Computed values

Calculations on an O atom (bonded to 2 In and 1 Zn at 1.90 to 2.14 Å) in amorphous indium gallium zinc oxide with an atomic ratio of In:Ga:Zn = 5:1:6 (non-defective cell, melt-quench realization 5) with HSE06 on r2SCAN geometries (remark: such values missed their lab check; a learned potential made the glass) yield an oxygen-17 quadrupolar coupling C_Q of 2.88 MHz.
Calculations on the etch step (*N)2(*NH)SiBr + HCl(g) → (*N)2(*NH)SiCl + HBr(g) (HCl replacing Br) on NH$_{2}$/NH-terminated β-Si$_{3}$N$_{4}$(0001) (6.0 NH$_{2}$/nm², 6.0 NH/nm²) (simulation box with 1.50 nm² in-plane area) with HSE06-D3(BJ)//r2SCAN+rVV10 (remark: not checked against measurements) yield an overall reaction energy (isolated reactants to isolated products) of 0.03 eV.